DFT results

MgSnN₂ (magnesium tin nitride) (R3m, no. 160), (11-20) surface plane, 5.1 Å thin film by PBE+D3(BJ) => E_surf 1.68 J/m²
ZnGeN₂ (zinc germanium nitride) (R3m, no. 160), (11-20) surface plane, 8.1 Å thin film by r2SCAN => CBM depth below vacuum 4.93 eV
SnSi₃ (P-4m2, no. 115), Ga_Si (next to 2 Si and 2 Sn), on 1 of 24 sublattice sites by r2SCAN+SOC (remark: doubtful: it includes the strain energy of another functional's geometry) => substitutional energy 0.10 eV
SnGeSb₂Se₂Te₃ (Cm, no. 8), (010) surface plane, 11.8 Å thin film by PBEsol => average distance from each atom to its closest neighbor 2.712 Å, film thickness measured between the outermost atomic centers 9.641 Å, separation of the closest pair of atoms 2.571 Å
VTa₂C₃ (I4/mmm, no. 139), Va_V (q = 0), calculated in a cell of 30 atoms by r2SCAN => N(E) within ~0.4 eV of EF 0.270 states/eV per atom
AgLiCl₂ (C2/m, no. 12), Cd_Li, on 1 of 8 sublattice sites by SevenNet-0 (machine-learned potential) => substitutional energy 1.78 eV
Fe₂SrO₃ (Cmmm, no. 65), (100) surface plane, 5.8 Å thin film by PBEsol => calculated Eg 0.00 eV
TiAu₂MgGe₂ (R3m, no. 160), Sb_Ge (4-fold site), 25% Sb substitution by PBEsol => cell parameter a 4.294 Å, unit-cell edge length c 21.93 Å, mean dopant-site bond length (CN = 4) 2.772 Å, per-atom volume change ΔV/V0 3.555 %
Mg₂GeSiO₆ (R3, no. 146), Al_Si, on 1 of 4 sublattice sites by PBE => cell parameter a 4.924 Å, unit-cell edge length c 13.83 Å, mean dopant-site bond length (CN = 6) 1.926 Å, per-atom volume change ΔV/V0 1.191 %
Pb₂STe (Cm, no. 8) by LDA (remark: doubtful: it includes the strain energy of another functional's geometry) => ΔHf -0.43 eV atom⁻¹
InAlN2 (P3m1), (11-20) surface, 6.6 Å film by PBEsol => CBM depth below vacuum 4.33 eV
Sb₄SeTe₅ (P-1, no. 2) by r2SCAN => cell parameter a 4.262 Å, b 7.368 Å, unit-cell edge length c 10.89 Å
SnPb₄S₃Te₂ (I4mm, no. 107), (010) surface plane, 12.5 Å thin film by r2SCAN => CBM depth below vacuum 3.30 eV
WMoS2Se2 (Cm), sheet, 2 layers by PBE+D3(BJ) (remark: doubtful) => CBM depth below vacuum 4.06 eV
Cd₄RbAs₃ (R-3m, no. 166), (11-20) surface plane, 11.2 Å thin film by r2SCAN (remark: doubtful: it includes the strain energy of another functional's geometry) => E_surf 0.44 J/m²
CuPt-ordered GaInSb₂, (11-20) surface plane, 8.9 Å thin film by PBEsol => calculated Eg^dir 0.867 eV [measured: bulk Ga0.5In0.5Sb (alloy, F-43m): band gap = 0.43 eV]
Zn₂AsBr (R3m, no. 160), (11-20) surface plane, 6.1 Å thin film by HSE06 => calculated Eg^dir 2.333 eV
NbTaK₂O₆ (P4/mmm, no. 123), Liᵢ (q = 0), calculated in a cell of 30 atoms by PBEsol => calculated largest spacing between adjacent energy levels near the Fermi level 1.791 eV, calculated energy gap between occupied and unoccupied states 0.000 eV [measured: undoped KTa0.5Nb0.5O3 (alloy): band gap = 3.6 eV]
Sn₂Ag (Fm-3m, no. 225), (111) surface plane, 7.9 Å thin film by PBE (remark: doubtful) => N(E) within ~0.2 eV of EF 0.517 states/eV per atom
Pb₂SSe (P4/mmm, no. 123), (110) surface plane, 6.0 Å thin film by HSE06@PBE => valence band maximum below the vacuum level 4.79 eV
2H-tantalum disulfide, 2D slab, 5-layer by PBE => N(E) within ~0.2 eV of EF 0.745 states/eV per atom
zinc blende cadmium sulfide, (110) surface plane, 4.2 Å thin film by LDA => E_surf 0.52 J/m²
SnSi₅C₆ (P3m1, no. 156), P_C (site 6 of 6), on 1 of 24 sublattice sites by LDA => cell parameter a 3.170 Å, unit-cell edge length c 15.63 Å, mean dopant-site bond length (CN = 4) 2.177 Å, per-atom volume change ΔV/V0 2.429 %
HfTi2 (C2/m), (110) surface, 8.8 Å film by PBE => work function φ 3.55 eV